Calculated properties

Formula, Symmetry, System, Functional, Remark, CBM effective mass [m0]
In2PbCl2Br2, C2/m, -, MS1, -, 0.66
BaTiAs2O8, P-3, -, r2SCAN+rVV10, doubtful, 2.38
LiS, I4/mmm, -, hybrid DFT (HSE06), -, 0.54
YAlGeO5, Pbam, "(010) biaxial strain, ε = +4.5%", DFT-PBEsol, -, 0.42
BiNbO4, Cmc21, "(001) biaxial strain, ε = +0.75%", DFT-PBEsol, -, 0.78
1T-HfS2, P-3m1, -, optB88-vdW, -, 0.61
LaYO3, P-6m2, "(0001) biaxial strain, ε = +0.8%", DFT (LDA), -, 0.52
Mg3Hg2S5, I-4m2, -, hybrid DFT (HSE06), -, 0.24
ZnInSiN3, Cc, -, hybrid DFT (HSE06), -, 0.26
C6H18N8O6S2, P-1, "(001) biaxial strain, ε = -3.6%", rVV10, -, 2.49
C14H4Br6N4, P-1, -, DFT (LDA), doubtful, 4.69
Ba2PbTe3, P-3m1, -, TPSS, -, 0.26